Crystal	Symmetry	System	Functional	Electron effective mass [m0]
Hf2S3Se	Pm	sheet, 4 layers	rVV10	0.44
Cd4Zn2Se5Te	Cm	-	DFT (PBEsol)	0.06